First-principles data

rhombohedral CsNaCd3S4 in R3m was studied in DFT (r2SCAN), where its density ρ equals 4.27 g/cm³ and its E_coh per atom equals 2.82 eV atom⁻¹.

rhombohedral CsIrS2 in R-3m was studied in r²SCAN+rVV10, where its density ρ equals 7.34 g/cm³, its formation energy ΔEcp relative to the most competing phases equals -21 meV/atom and its E_coh per atom equals 4.47 eV atom⁻¹.

Within hybrid DFT (HSE06), RbScHfO4 in C2/m is found to have a theoretical smallest direct gap of 6.46 eV, a density ρ of 5.87 g/cm³ and a formation energy ΔEcp relative to the most competing phases of -14 meV/atom.

Within hybrid DFT (HSE06), SrCdHf2O6 in R3 is found to have a theoretical band gap of 4.5 eV.

Within DFT (r2SCAN), tetragonal YCu4O8Cl in I4/mmm is found to have a density ρ of 4.50 g/cm³, a formation energy ΔEcp relative to the most competing phases of 239 meV/atom, an E_coh per atom of 4.11 eV atom⁻¹ and a density of states at the Fermi level of 0.21 per eV per atom.

Within r²SCAN+rVV10, monoclinic NiI2Br2 in C2/m is found to have a density ρ of 5.50 g/cm³, a formation energy ΔEcp relative to the most competing phases of 102 meV/atom and an E_coh per atom of 2.47 eV atom⁻¹.

elpasolite K2NaCrF6 was studied in hybrid DFT (HSE06), where its theoretical band gap equals 6.0 eV.

orthorhombic Co2NiZn in Pmma was studied in DFT (r2SCAN), where its volume equals 11 Å³/atom.

tetragonal strontium iron tungstate (Sr2FeWO6) in I4 was studied in r²SCAN+U, where its enthalpy of formation equals -2.6 eV atom⁻¹.

Hf2AlN MAX phase was studied in DFT (r2SCAN), where its volume equals 16 Å³/atom.

Within r²SCAN+U, triclinic Mn2VOF5 in P1 is found to have a density ρ of 4.05 g/cm³ and a formation energy ΔEcp relative to the most competing phases of 72 meV/atom.

Ca2Hf3Ta2O13 in P1 was studied in DFT (r2SCAN), where its theoretical band gap equals 4.0 eV.

Within r²SCAN+rVV10, monoclinic AcAlCl6 in Cc is found to have a density ρ of 2.75 g/cm³, a formation energy ΔEcp relative to the most competing phases of 107 meV/atom and an E_coh per atom of 4.23 eV atom⁻¹.

tetragonal Li4MnCl6F in I-4m2 was studied in DFT (r2SCAN), where its volume equals 21 Å³/atom.

Within DFT (r2SCAN), K4Ac7Cl25 in P21/m is found to have a volume of 29 Å³/atom.

Within hybrid DFT (HSE06), LiFeF4 in Cmmm is found to have a largest site-resolved magnetic moment of 4.07 Bohr magnetons, a saturation magnetisation μ_0M_s of 0.00 T and an energy of the lowest non-ferromagnetic order relative to the ferromagnetic state of -1 meV per magnetic atom.